Computed values

[HSE06] spinel CdAl2O4 [Fd-3m] (remark: or more): least vertical distance from the electrons' band to the next, near its edge, in HSE06 = 3 eV
[HSE06] Ba3Sb2As2 [#43]: calculated band gap = 1.1 eV